DFT results

Ta₄AuC₂P (space group P6̄m2) by DFT-LDA => average DOS within approximately ±0.2 eV of the Fermi level 0.377 states/eV per atom
La₃AlO (space group Pm3̄m) by hybrid DFT (HSE06) => average DOS within approximately ±0.2 eV of the Fermi level 0.453 states/eV per atom
Mg2RuAl (space group P63/mmc) by DFT (r2SCAN) => average DOS within approximately ±0.2 eV of the Fermi level 0.441 states/eV per atom
YErC₄ (space group Cmmm), cell parameters taken from LaYC₄ by DFT (PBEsol) => average DOS within approximately ±0.2 eV of the Fermi level 1.324 states/eV per atom, spin polarisation near the Fermi level -81.64 %, largest on-site spin moment 2.463 Bohr magnetons
IrAgCu₂Al₄ (space group Cmm2), cell parameters taken from IrCoCu₂Al₄ by WC => average DOS within approximately ±0.2 eV of the Fermi level 0.285 states/eV per atom
MgScIrRh (space group F4̄3m) by DFT (PBEsol) => average DOS within approximately ±0.2 eV of the Fermi level 0.422 states/eV per atom, Fermi velocity averaged over the Fermi surface 7.478 10⁵ m/s, isotropic shear modulus μ (Hill approximation) 72.84 GPa, polycrystalline Young's modulus (Hill) 189.2 GPa, C11 236.8 GPa, C12 116.5 GPa
SrCaPt3Zn (space group R3m), -1.5% uniaxial strain along [1-100] by DFT-LDA => average DOS within approximately ±0.2 eV of the Fermi level 0.273 states/eV per atom, strain energy per atom 2.326 meV/atom, uniaxial tensile stress (negative in compression) -2.813 GPa
TaTi₂Al₄ (space group I4/mmm) by DFT (r2SCAN) => average DOS within approximately ±0.2 eV of the Fermi level 0.517 states/eV per atom
Zr₂Se (space group P6₃/mmc), biaxial ε∥ = +0.5%, (112̄0) plane by DFT (PBEsol) => average DOS within approximately ±0.2 eV of the Fermi level 0.540 states/eV per atom, strain energy per atom 0.753 meV/atom, ⟨σ∥⟩ (tension positive) 1.058 GPa
Sc₃As₂S (space group P3̄m1), biaxial ε∥ = +3.6%, (0001) plane by DFT-LDA => average DOS within approximately ±0.2 eV of the Fermi level 0.351 states/eV per atom, strain energy per atom 25.41 meV/atom, ⟨σ∥⟩ (tension positive) 5.896 GPa
TaWGe (space group P4/nmm), cell parameters taken from TaVGe by BEEF-vdW => average DOS within approximately ±0.2 eV of the Fermi level 0.555 states/eV per atom
MgPd3Ag2 (space group P-3m1) by PBEsol+SOC => average DOS within approximately ±0.2 eV of the Fermi level 0.212 states/eV per atom